Task: estimate the r2SCAN+rVV10 result for SiH3(NiPr2)-adsorbed hydroxylated m-HfO2 (-111) surface, 2.3 bridging and 2.3 terminal OH groups/nm² (coverage 0.76 per nm², intact) (remark: not checked against measurements).
Answer: adsorbate binding energy Eb (more negative = stronger binding) -1.08 eV

Q: What does transition-state theory on RPBE//r2SCAN+rVV10 give for the ligand transfer F* + AlCl(CH3)2 → Cl* + AlF(CH3)2, which hands Cl to a top Al atom (originally bonded to 2 O and 2 F) on amorphous Al2O3 with 7.2 F per nm² (1.11 nm² cell) (remark: r2SCAN+rVV10 missed its lab check on barriers; a higher saddle may lie on the way; one patch of a glass that a learned potential made; the products lie above the transition state; the surface is metastable, as it has a lower form)?
A: The log10 k_ads→TS (s⁻¹) at 150 °C, adsorbed state as reactant is 4.0, the log10 k_ads→TS (s⁻¹) at 250 °C, adsorbed state as reactant is 5.7 and the log10 k_ads→TS (s⁻¹) at 350 °C, adsorbed state as reactant is 6.8.

Q: What does r2SCAN+rVV10 give for a surface O atom (bonded to Si, and to Ga of the adsorbate; level with the adsorbate-free surface's top heavy atom; one of 2 alike) beside the adsorbed product of the step O-H* + O-GaEt2* → (O)2GaEt* + C2H6 (earlier: GaEt3 binds at O-H and loses Et as C2H6) on amorphous SiO2 surface at a coverage of 4.1 OH per nm² (coverage 0.69 per nm²) (remark: one small patch, and a learned potential made the glass; the surface is metastable, as it has a lower form; the product may have lower forms)?
A: The oxygen–silicon bond length is 1.59 angstrom and the O–Ga bond length to the adsorbate is 1.79 angstrom.

Task: estimate the r2SCAN+rVV10 result for a shorted capacitor of wurtzite Al0.67Sc0.33N (0001) between Pt(111) electrodes (8 cation planes thick, ordered alloy with zigzag chains of the rarer cation, fcc Pt strained to fit the film, abrupt single-domain model, with 2/3 N added for each outermost cation at its top interface, polarized toward the top interface) (remark: not checked against measurements).
Answer: out-of-plane polarization change ΔPz from the layered hexagonal phase to the film-center structure at zero field 107.2 μC cm⁻², D (mid-film) 108.4 μC cm⁻², out-of-plane lattice strain in the center of the film relative to bulk under the same in-plane strain 0.1 % and average out-of-plane polar off-centering of cations relative to anions in the bulk 0.50 angstrom

Task: estimate the optB88-vdW//rev-vdW-DF2 result for Ru(chd)(CO)3 adsorbed on Ru(0001) precovered with 10.1 H per nm² (1.59 nm² cell, chd: 1,3-cyclohexadiene) (remark: the same calculation in rev-vdW-DF2 missed its lab check on clean surfaces; the search may have missed a lower arrangement of the layer).
Answer: adsorption energy ΔE_ads (exothermic negative) -2.85 eV and coverage-induced change in adsorption energy from the clean surface (positive if weaker) 0.59 eV

Task: estimate the HISS result for an O dangling bond (backed by one Si) with F in place of the O near the interface of SiO2 on Si(001) (4.0 Å into the amorphous SiO2 from interface 1) (remark: one site in one model; shallow levels aren't counted).
Answer: defect charge stable across the Si bandgap 0.00 e

Q: What does ωB97M(2) with measured sublimation enthalpies give for the reaction Rh(hfac)(CO)2(g) + 1/2 Si2H6(g) → Rh(s) + SiH3OC(CF3)(CHC(CF3)(O))(g) + 2 CO(g) (hfac: hexafluoroacetylacetonate) (remark: the same calculation in ωB97M-V missed its lab check)?
A: The ΔH_298K for the reaction is 0.23 eV.

Task: estimate the scalar-relativistic LDA result for an isolated system of one neutral gallium atom and one neutral tin atom (lowest electronic state found, spin-unrestricted) (remark: unlike r2SCAN's).
Answer: number of spin-up minus spin-down electrons with the atoms 0.35 Å apart 3

Q: What does RPBE give for the Σ3 (110) twist grain boundary in rock-salt TiN (remark: not checked against measurements)?
A: The grain boundary energy per unit area is 2.100 J m⁻².

Task: estimate the harmonic transition-state theory on optB88-vdW//rev-vdW-DF2 result for the reaction PH* → H* + P* on Mo/N-terminated β-Mo2N(001) (remark: the same calculation in rev-vdW-DF2 missed its lab check on barriers; the program warned about an electronic state; the saddle is mainly another motion than the bond's breaking).
Answer: log10(k1/s⁻¹), forward step, T = 200 °C 10.1, log10(k1/s⁻¹), forward step, T = 300 °C 10.6 and log10(k1/s⁻¹), forward step, T = 400 °C 11.0

Task: estimate the B2GP-PLYP-D3(BJ)//ωB97X-D3(BJ) result for the F-loss channel forming SbCl2⁻ in DEA to gaseous SbFCl2 (remark: not checked against measurements; a ground state's spin is unsure).
Answer: 0 K thermochemical threshold energy 2.77 eV

Q: What does r2SCAN+rVV10 give for the (001) surface of brookite (Pbca) TiO2 (long axis a, bare, lowest termination found) (remark: not checked against measurements)?
A: The surface energy is 1.40 J/m².